First-principles data

LiTiPtIn [F-43m]; MACE-MPA-0 (machine-learned potential); volume per atom: 16.1 Å3/atom
AlB2-type chromium diboride, +0.75% shear strain between [1-100] and [11-20]; HISS (remark: without LO-TO splitting); highest Γ-point phonon frequency: 951 1/cm